Computed values

[r²SCAN] YAgSe2 (C2/m): cell volume per atom = 26 Å³ per atom